Calculated properties

compound  symmetry  system  method  remark  net spin magnetization integrated over the cell [Bohr magnetons]  maximum local spin moment [Bohr magnetons]
6H-SiC  -  C-site N (site 3 of 3), 1 in 24  DFT-r2SCAN  doubtful  0.290  0.018
ordered Hf0.25Ti0.75O2  Cm  neutral missing O atom (site 1 of 8), 36-atom cell  DFT-PBEsol  doubtful: the moment doesn't fit the electron count, so bands are partly filled on this k-mesh  0.667  0.127
ordered KI0.75Cl0.25  Pm-3m  neutral missing Cl atom, 32-atom cell  DFT-PBE  doubtful: the moment doesn't fit the electron count, so bands are partly filled on this k-mesh  0.750  0.003
RuGe  Pm-3m  Pt substituting for Ru, 1 in 16  mBJ  doubtful  0.222  0.099